Simulation summary

[rev-vdW-DF2//r2SCAN+rVV10] non-crystalline SiO2 with 4.1 surface OH groups per square nanometer, reaction O-H* + HfCp(NMe2)3 → O-Hf(C5H5)(NMe2)2* + HNMe2 (HfCp(NMe2)3 = (cyclopentadienyl)tris(dimethylamido)hafnium) at a full inhibitor layer of butylphosphonic acid (bound by BuPO3H2 + OH* → PC4H10O3* + H2O; 3.4 per nm²), 1.45 nm² cell (remark: not checked against measurements; from a constrained structure, not a true saddle; one patch of a glass that a learned potential made; the slab has a lower form; the true top may be higher): apparent activation energy relative to the separated reactants = 1.98 eV, E_TS − E_IS, with the adsorbed state as initial state (IS) = 2.72 eV, inhibitor-induced shift in transition-state energy (inhibited minus uninhibited surface, each at its best site) = 3.44 eV